Computed values

r²SCAN molecular dynamics run on adsorbate-free Cu(111), one impact of a neutral 5 eV F atom, impacting along the normal, in-plane distances 0.71 Å and 1.90 Å from two uppermost Cu atoms, at 0 K, when the force on the projectile peaks (remark: the total energy wasn't well conserved; one trajectory, not a mean) finished: projectile kinetic energy = 2.41 eV